formula & symmetry & system & method & energy required to liberate one H$_2$ molecule at the RPA level [eV per molecule] \\
\hline
potassium alanate & P4/mmm & - & the RPA on a reaction (on r2SCAN's orbitals) & 0.23 \\
NaMgH3 & Pm-3m & reaction: release_H2 & the RPA on a reaction (on r2SCAN's orbitals) & 0.87 \\
lithium hexahydridoplatinate(IV) & Fm$\bar{3}$m & - & the RPA on a reaction (on r2SCAN's orbitals) & 0.17 \\
Na2GaH5 & I41/amd & - & the RPA on a reaction (on r2SCAN's orbitals) & -0.07 \\
NiSrH$_6$ & R$\bar{3}$m & - & the RPA on a reaction (on r2SCAN's orbitals) & -0.29 \\
Rb2LiAlH6 & P-3m1 & - & the RPA on a reaction (on r2SCAN's orbitals) & 1.05 \\
double perovskite AlLiNa$_2$H$_6$ & - & reaction: release_H2 & the RPA on a reaction (on r2SCAN's orbitals) & 0.67 \\
Be$_2$MgH$_6$ & C2/c & reaction: release_H2 & the RPA on a reaction (on r2SCAN's orbitals) & 0.31 \\